aqueous cleavage of the Si-O bond of SiF-O at a corner of the cage Si4O6, whose other corners bear H (a cluster model of SiO2) by water (helped by H3PO4), 3 further explicit waters, etchant at 1 mol/L, associative path; ωB97M-V/C-PCM//B3LYP-D4 (remark: this method missed its lab check); Gibbs energy of the reactant complex relative to the separated reactants (25 °C) 23.9 kJ/mol; Gibbs energy of the first transition state relative to the separated reactants (Si-O forms, 25 °C) 41.0 kJ/mol; Gibbs energy of the first intermediate relative to the separated reactants (adduct, 25 °C) 29.2 kJ/mol; Gibbs energy of the second transition state relative to the separated reactants (2 H transfers, 25 °C) 51.6 kJ/mol; Gibbs energy of the second intermediate relative to the separated reactants (adduct, 25 °C) 32.2 kJ/mol; Gibbs energy of the third transition state relative to the separated reactants (Si-O breaks and H transfer, 25 °C) 35.2 kJ/mol
MgAl2O4 in the amorphous state, one H2O molecule; r²SCAN on r²SCAN+rVV10 geometries (remark: not checked against measurements; a learned potential made the glass; for the intact gas, which may also react with the glass); solution energy at the lowest site (from the free gas, negative if bound, median over 5 cells) -0.39 eV
first intermediate in the cleavage of the Zr–O bond of the ZrO2 cluster model Zr(OH)3-OZr(OH)3 by HF2⁻ in water, 4 further explicit waters, etchant at 1 mol/L, a path on which the metal first binds the new group; at this point: with the bond whole and a new group other than water on the metal; ωB97M-V/SMD//B3LYP-D4; Zr-O Wiberg bond order (bond to the leaving group) 0.40; intrinsic atomic orbital charge on the central Zr 1.74 e; intrinsic atomic orbital charge on the leaving O -0.82 e; Zr-F Wiberg bond order (new bond) 0.59
monoclinic HfO2 [P21/c], Nb on Hf's site next to Y on Hf's site, charge -1, spin 1/2, about C1 symmetry, nucleus: O with 3 Hf at 2.10 to 2.28 Å and 1 Nb at 2.22 Å, 2.22 Å from the atom with the most spin; PBEsol on HSE06 geometries (remark: the sign means little, as η is near 1); quadrupole coupling eQVzz/h of ¹⁷O 1.00 MHz
cubic indium arsenide [F-43m, no. 216], Gd_In, neutral, 1e20 defects/cm³; HSE06 (partly with r²SCAN force constants) + T-matrix and Boltzmann transport (remark: the same calculation in r2SCAN missed its lab check); lattice thermal conductivity at 300 K (with only the defect's mass change) 24.1 W/(m K); lattice thermal conductivity at 300 K (with only the defect's force-constant change) 14.4 W/(m K)
HfF4 (100) surface, ligand transfer F* + BCl3 → Cl* + BFCl2, which hands Cl to a top Hf atom (originally bonded to 6 F; already with 2 Cl in place of as many F), 1.52 nm² cell; ωB97M-V//r²SCAN+rVV10 (remark: not checked against measurements; other bonds change too); reaction energy (from the separated reactants to the separated products) 0.09 eV; reaction energy (from the separated reactants to the adsorbed products, before desorption) -0.62 eV; desorption energy of the gaseous product 0.71 eV
a-In-Ga-O (cation ratio In:Ga = 1:2), O atom (bonded to 1 In and 2 Ga; to 3 Ga without the defect; 1.69 Å from the defect) at an O vacancy with one H 4.3 Å away (charge +1; as H on metal; the missing O was bonded to 1 In and 2 Ga; the metals nearest to the vacant site are Ga at 1.9 Å, In at 2.0 Å, Ga at 2.3 Å, In at 2.9 Å and Ga at 3.5 Å); r2SCAN (remark: such values missed their lab check; a learned potential made the glass); quadrupole coupling C_Q of ¹⁷O 5.88 MHz; field-gradient asymmetry η 0.69
amorphous phase of In-Ga-Zn-O with 2:1:2 cation stoichiometry, Ga atom (neighbours O at 1.86, 1.94, 1.95 and 2.01 Å; H at 1.71 Å; nearest metal Zn at 2.87 Å; 1.71 Å from the defect) at an O vacancy holding one H (charge -1; as H on metal; the missing O was bonded to 2 In and 1 Ga; nearest metals Ga at 1.6 Å, In at 1.6 Å, In at 2.8 Å, Ga at 3.2 Å and Zn at 3.5 Å); HSE06 ΔSCF on r²SCAN geometries (remark: not checked against measurements; a learned potential made the glass; it may ionize in a larger cell; metals trap two of the electrons, and in HSE06 such forms are almost never as stable as charge +1; without the cell's charged background, about 0.2 eV higher per unit of positive charge); core-level Ga 2p binding-energy shift (relative to its element's mean in the defect-free film) -0.29 eV
a-In-Zn-O (cation ratio In:Zn = 1:2), O atom (neighbours Zn at 1.90 Å (which has 4 O), Zn at 1.94 Å (4 O), Zn at 1.98 Å (4 O), Zn at 1.98 Å (4 O)), defect-free, quenched sample 5, 1 eV broadening, energy scale calibrated to ZnO's measured peak; r²SCAN with a full core hole (remark: such values missed their lab check; a learned potential made the glass); onset of the O K-edge absorption (where the cross-section reaches 0.25 Mb) 532.33 eV; centroid of the O K-edge absorption (over 528 to 548 eV) 538.60 eV; peak energy of the O K-edge absorption (the only peak) 536.9 eV
the aqueous equilibrium [Sn(C3H2O4)(H2O)2] + C3H2O4²⁻ ⇌ [Sn(C3H2O4)2]²⁻ + 2 H2O, ligand, in any protonation state: malonate; r²SCAN-D4/SMD//B3LYP-D4 with 12 explicit outer waters (remark: the same calculation in ωB97M-V/SMD missed its lab check; the method's mean absolute error on like measurements is 2.9 log units); log10 of the binding constant at 25 °C 2.5
alpha-alumina [R-3c, no. 167], Be_Al, charge +1, spin 1, about C1 symmetry, nucleus: O with 3 Al at 1.89 to 1.98 Å, with the most spin, mean of 2 alike; HSE06; net p spin on the atom (in its PAW sphere) 0.637 electrons
low-cristobalite SiO2(101) carrying 4.9 single (Q³) SiOH groups per 100 Å², reaction Ga-O-H* + SiCl4 → Ga-O-SiCl3* + HCl (next cycle's ligand exchange; following O-H* + GaMe3 → O-GaMe2* + CH4 and then O-GaMe2* + H2O → O-GaMe(OH)* + CH4 and then O-GaMe(OH)* + H2O → O-Ga(OH)2* + CH4; the grafted Ga is bonded to one O and one OH of the surface), 1.63 nm² cell; r²SCAN+rVV10 (remark: the starting surface has a lower form); highest occupied level of the slab (before the step, relative to vacuum) -7.76 eV; lowest unoccupied level of the slab (before the step, relative to vacuum) -1.70 eV; highest occupied level of the slab (after the step, with any gaseous product gone, relative to vacuum) -8.11 eV; lowest unoccupied level of the slab (after the step, with any gaseous product gone, relative to vacuum) -1.86 eV
amorphous phase of In-Ga-Zn-O with 2:3:1 cation stoichiometry, O atom (bonded to 2 Ga and 1 Zn; 2.57 Å from the defect) at interstitial H (charge -1; as H on metal; nearest metals Ga at 1.7 Å, Zn at 1.8 Å, Ga at 2.7 Å, Ga at 3.1 Å and In at 3.2 Å); LAK on r²SCAN geometries (remark: such values missed their lab check; a learned potential made the glass; usually not the lowest form at this charge); quadrupole coupling C_Q of ¹⁷O 5.44 MHz
amorphous organosilicate dielectric (SiCOH) with a CH2 bridge fraction of 0.25 (model composition Si32C16O48H32), reaction Si-C + HBr → Si-Br + H-C of one molecule with one Si-C bond, at one 1.87 Å bond picked for a low transition state, with the attacked Si bonded to 2 O and 2 C, and the leaving C to 2 H and 2 Si at angles of 108°, 108° and 120° to the bond; PBE0-D3(BJ) on r²SCAN+rVV10 geometries (remark: not checked against measurements; the glass is a bond-switching model); energy of the molecule beside the bond before it reacts (relative to the free gas and the empty glass) -0.20 eV
F_O in low-density a-InGaZnO4 (4.75 g/cm³), at an O site originally bonded to Ga at 1.88 Å, In at 2.10 Å, In at 2.22 Å, Zn at 2.47 Å; HSE06 (remark: a learned potential made the glass; not checked against measurements; one site in one model; may include the glass's own relaxation; includes a lasting rearrangement of the glass; a lower form of another sort isn't counted); transition level below conduction band (+1/-1) -0.09 eV
ZB gallium arsenide, vanadium substituting for Ga, charge -1, spin 3/2, about C3v symmetry, nucleus: As with 4 Ga at 2.44 to 2.45 Å, 6.31 Å from the atom with the most spin, mean of 3 alike; HSE06 (remark: rough, as it's sensitive to the k-mesh); quadrupole coupling eQVzz/h of ⁷⁵As -13.1 MHz; field-gradient asymmetry η 0.43
SnO2 in the amorphous state, reaction Sn-O + NH3 → Sn-NH2 + H-O of one molecule with one Sn-O bond, mean over 3 typical bonds; r²SCAN+rVV10 (remark: this method missed its lab check on reaction energies; a learned potential made the glass; the search is unsure in glasses with a metal; at some sites the attacked bond doesn't fully break; at some sites it includes a lasting rearrangement of the glass); reaction energy (from the free gas and the empty glass, negative if favourable) 1.96 eV
anatase titanium dioxide, Y_Ti-Y_Ti pair, charge -1, spin 1/2, about C1 symmetry, nucleus: O with 3 Ti at 1.93 to 1.97 Å, 2.76 Å from the atom with the most spin, mean of 2 alike; r²SCAN on HSE06 geometries; quadrupole coupling eQVzz/h of ¹⁷O -0.96 MHz; net spin on the atom (in its Voronoi cell) 0.027 electrons
Dy-doped rocksalt AlN with 25% of the cation sites substituted, stress-free, one quasi-random Al36Dy12N48 cell; HSE06 on r²SCAN+rVV10 geometries (remark: this method missed its lab check; 4f levels left out); computed band gap (counting any defect levels) 3.02 eV
a-Ga-Zn-O (cation ratio Ga:Zn = 2:1), O atom (bonded to 2 Ga and 2 Zn; 2.54 Å from the defect) at an O vacancy holding one H (charge -1; as H on metal; the missing O was bonded to 2 Ga and 1 Zn; nearest metals Ga at 1.4 Å, Zn at 1.8 Å, Ga at 2.2 Å, Ga at 3.1 Å and Ga at 3.2 Å); HSE06 on r²SCAN geometries (remark: such values missed their lab check; a learned potential made the glass; metals trap two of the electrons); quadrupole coupling C_Q of ¹⁷O -3.32 MHz
Si–O bond cleavage in SiF3-OZr(OH)3 (zirconium silicate cluster model) by HF with H3O⁺ in aqueous solution, 3 further explicit waters, etchant at 1 mol/L, its parts already together, associative path; PBE0-D3(BJ)/SMD//B3LYP-D4 (remark: this method missed its lab check; the change with temperature is unreliable; the metal has fewer neighbors than in many solids, so may react far more easily than its film; the metal may hold too few waters; forms with a further bridge, which can be much lower, were left out); log10 of the Eyring rate per bond in s⁻¹ (80 °C, 1 mol/L of preassociated etchant) 6.5
SiH3N(CH3)2* → SiH2N(CH3)2* + H* on Si-terminated NbSi2(10-12) with 13.7 Si/nm² preadsorbed, 1.53 nm² cell; harmonic transition-state theory on r²SCAN+rVV10//rev-vdW-DF2 (remark: the same calculation in rev-vdW-DF2 missed its lab check on clean surfaces' barriers; the surface itself rearranges; the layer has a lower arrangement that the search missed; the barrier may be too high, as the path starts above the reactants' lowest state; may be too fast, as any rise to the separated fragments isn't counted); log10 of the forward rate constant in s⁻¹ (200 °C) 3.1; log10 of the forward rate constant in s⁻¹ (300 °C) 4.9; log10 of the forward rate constant in s⁻¹ (400 °C) 6.1
one K adatom on unsupported pentagonal single-layer PdSe2; HSE06 (remark: such sites, shapes and spins missed their lab check); height of the K atom above the sheet's outer atomic plane (charge 0) 1.88 Å; Bader charge of the K atom (charge 0) 0.87 e; net spin moment (charge -1) 0.0 μB; distance from the K atom to its nearest neighbour, Se (charge -1) 3.09 Å; height of the K atom above the sheet's outer atomic plane (charge -1) 1.63 Å; Bader charge of the K atom (charge -1) 0.84 e
the gas-phase reaction Ti(iBu)(OMe)3 → Ti(OMe)3 + iBu; ωB97M-V//PBE0-D3(BJ); Gibbs energy of reaction at 700 K and 1 bar 67 kJ/mol
reaction Ti(CH3)2Cp2* → Ti(CH3)Cp2* + CH3* on Si-terminated C54-TiSi2(111) precovered with 3.9 N(CH3)2 per nm², 1.82 nm² cell; RPBE//rev-vdW-DF2 (remark: the search may have missed a lower arrangement of the layer; the reactant is unbound in this method, so this means little); activation barrier from the adsorbed reactant 1.44 eV
diffusion of the pair of substitutional S and a vacancy on Si sites along the (211) twin boundary in C11b MoSi2; PBEsol (remark: not checked against measurements); migration barrier (along [1-20]) 1.51 eV; migration barrier (along [21-5]) 1.70 eV; migration barrier in the easiest direction minus the bulk's 0.39 eV
zinc-blende GeSi [F-43m], Ag on Ge's site, ordered model, charge -1; r2SCAN (remark: rough, as its electronic state depends on the k-points; sensitive to a small gap between the defect's levels); stretching force constant between Ag and Si (the 3 nearest Si) 6.0 eV/Å²; stretching force constant between Ag and Si (the 4th nearest Si) 5.3 eV/Å²
amorphous phase of In-Ga-Zn-O with 3:1:2 cation stoichiometry, O atom (bonded to 3 In and 1 Zn; 3.81 Å from the defect) at interstitial H (charge -1; as a hydroxyl; nearest metals Ga at 2.3 Å, Zn at 2.5 Å, In at 2.6 Å, In at 2.8 Å and Zn at 2.8 Å); r2SCAN (remark: not checked against measurements; a learned potential made the glass; it may ionize in a larger cell; metals trap two of the electrons, and in HSE06 such forms are almost never as stable as charge +1; without the cell's charged background, about 0.2 eV higher per unit of positive charge; with the core hole its sign may differ); initial-state O 1s binding-energy shift (relative to its element's mean in the defect-free film) -0.06 eV; initial-state O 1s binding-energy shift (relative to the same atom without the defect) 0.02 eV
bare Cu2O(111), O atom (in CH3O3S; bonded to S, and to Cu of the surface) of reacted MeSO3H (split into CH3O3S (on Cu) and H (on O)), coverage 0.81 per nm²; HSE06 ΔSCF on r²SCAN+rVV10 geometries (remark: not checked against measurements; another termination may be more stable; the surface is metastable, as it has a lower form; includes a rearrangement of the slab; other products may be lower); core-level O 1s binding-energy shift (relative to O bonded to S in gaseous MeSO3H) -1.37 eV
ruthenium aluminide [Pm-3m, no. 221], V_Al–Br complex, Br next to 8 Ru and 6 Al, including the vacancy's formation, Br taken from Br2 gas, removed Al referred to the pure element; r²SCAN+rVV10 on rescaled r²SCAN geometries (remark: not checked against measurements); solution energy (without zero-point energy) 4.08 eV; solution energy (with zero-point energy from r2SCAN) 4.10 eV
tantalum phosphide [I4_1md, no. 109], brittle cleavage parallel to the (100) crystallographic plane, NbAs-type structure; r2SCAN (remark: this method missed its lab check; r2SCAN probably overstates the clean faces' magnetism; the clean faces are a reconstruction, which may need heat to form; leaves out plastic flow and lattice trapping); Griffith mode-I fracture toughness (lowest over the crack front's directions) 1.27 MPa m^0.5; Griffith mode-I fracture toughness (highest over the crack front's directions) 1.38 MPa m^0.5
F-43m 3C-SiC with Se impurities filling 3.12% of the Si sites (N_Se = 1.5×10²¹ cm⁻³), periodic array of neutral dopants, at the undoped r2SCAN lattice, site symmetry -43m, no spin-orbit coupling; TASK on r²SCAN geometries (remark: the same calculation in HSE06 missed its lab check; another form is close in energy, and other methods may prefer it; the mass is rough, as the band is strongly mixed); optical effective mass of the electrons 0.520 m_e; unscreened plasma energy 2.83 eV